Ti3TaRu4 in P4/mmm / DFT (PBEsol) / theoretical electronic band gap 0.0 eV
CuAlSeTe in Cc / r²SCAN+rVV10 / theoretical electronic band gap 1.5 eV